DFT results

## Eu2CH2 [P-3m1, trigonal]
r2SCAN results
ρ_calc: 6.65 g/cc
atomization energy per atom: 3.48 eV atom⁻¹

## NaFe2O3 [P-3m1]
r2SCAN results
ρ_calc: 4.91 g/cc
energy above the convex hull of competing phases: 69 meV per atom
atomization energy per atom: 4.76 eV atom⁻¹
density of states at the Fermi level: 0.26 per eV per atom

## Pt1 Zn1 Zr1 [P63/mmc, hexagonal]
r2SCAN results
ρ_calc: 11.67 g/cc
energy above the convex hull of competing phases: 80 meV per atom
atomization energy per atom: 5.10 eV atom⁻¹
density of states at the Fermi level: 0.61 per eV per atom

## RbFeMo2O8 [P-3m1]
r2SCAN+U results
ρ_calc: 3.63 g/cc
energy above the convex hull of competing phases: -12 meV per atom

## Au1 O2 Y1 [P63/mmc, hexagonal]
PBE results
ρ_calc: 7.84 g/cc
energy above the convex hull of competing phases: 39 meV per atom
atomization energy per atom: 5.62 eV atom⁻¹

## B2 Ir1 La1 Os1 [Fdd2, orthorhombic]
r2SCAN results
ρ_calc: 11.73 g/cc
energy above the convex hull of competing phases: -39 meV per atom
atomization energy per atom: 7.03 eV atom⁻¹
density of states at the Fermi level: 0.23 per eV per atom

## layered LiRhO2 [R-3m, rhombohedral]
r2SCAN results
ρ_calc: 6.27 g/cc
energy above the convex hull of competing phases: -29 meV per atom
atomization energy per atom: 4.60 eV atom⁻¹

## LiNiCoF6 [Cmmm]
r2SCAN+U results
ρ_calc: 4.14 g/cc
energy above the convex hull of competing phases: 7 meV per atom

## Cs1 Mg1 Nb1 O4 [F-43m, cubic]
r2SCAN+rVV10 results
ρ_calc: 3.22 g/cc
energy above the convex hull of competing phases: 95 meV per atom
atomization energy per atom: 5.72 eV atom⁻¹

## Cu1 Li1 Te1 [F-43m, cubic]
r2SCAN results
ρ_calc: 5.48 g/cc
energy above the convex hull of competing phases: 70 meV per atom
atomization energy per atom: 3.14 eV atom⁻¹

## Al3 Pt3 Si4 [Im-3m, cubic]
PBE results
ρ_calc: 8.07 g/cc
atomization energy per atom: 5.08 eV atom⁻¹
density of states at the Fermi level: 0.13 per eV per atom

## Be1 Co1 Si1 [Imm2, orthorhombic]
r2SCAN results
ρ_calc: 5.48 g/cc
energy above the convex hull of competing phases: 22 meV per atom
atomization energy per atom: 4.73 eV atom⁻¹
density of states at the Fermi level: 0.35 per eV per atom

## ZnCN2 [I-42d]
r2SCAN results
ρ_calc: 3.35 g/cc
energy above the convex hull of competing phases: -131 meV per atom
atomization energy per atom: 4.81 eV atom⁻¹

## C1 Nb4 Ni2 [Fd-3m, cubic]
r2SCAN+rVV10 results
ρ_calc: 8.46 g/cc
energy above the convex hull of competing phases: -18 meV per atom
atomization energy per atom: 6.78 eV atom⁻¹
density of states at the Fermi level: 1.03 per eV per atom

## RbPt4Sn4 [I4/m], no spin
r2SCAN results
ρ_calc: 10.15 g/cc
atomization energy per atom: 4.57 eV atom⁻¹
density of states at the Fermi level: 0.16 per eV per atom

## Hf5Sn2S12 [P2/m]
PBE results
ρ_calc: 3.86 g/cc
energy above the convex hull of competing phases: 21 meV per atom
atomization energy per atom: 5.28 eV atom⁻¹

## N2 Ta1 W2 [P63/mmc, hexagonal]
r2SCAN results
ρ_calc: 16.54 g/cc
energy above the convex hull of competing phases: 77 meV per atom
atomization energy per atom: 7.36 eV atom⁻¹
density of states at the Fermi level: 0.34 per eV per atom

## TlCuHfS3 [Cmcm]
r2SCAN results
ρ_calc: 7.00 g/cc
energy above the convex hull of competing phases: -70 meV per atom
atomization energy per atom: 4.70 eV atom⁻¹

## Cl1 H1 O3 Si2 [P1, triclinic]
optB86b-vdW results
ρ_calc: 1.97 g/cc
energy above the convex hull of competing phases: 31 meV per atom

## MnV2O6 [C2/c]
r2SCAN+U results
ρ_calc: 3.32 g/cc
energy above the convex hull of competing phases: -22 meV per atom

## LiNi2AlO4 [I4/mmm]
r2SCAN+U results
ρ_calc: 5.22 g/cc

## Au1 Cl2 Tl1 [I4/mcm, tetragonal]
r2SCAN+rVV10 results
ρ_calc: 7.31 g/cc
atomization energy per atom: 2.96 eV atom⁻¹

## Be1 Br1 H2 N1 [C2221, orthorhombic]
r2SCAN+rVV10 results
ρ_calc: 2.76 g/cc
energy above the convex hull of competing phases: -2 meV per atom
atomization energy per atom: 3.86 eV atom⁻¹

## As2 Ba1 Ca2 [P-3m1, trigonal]
r2SCAN results
ρ_calc: 3.70 g/cc
energy above the convex hull of competing phases: -54 meV per atom
atomization energy per atom: 3.81 eV atom⁻¹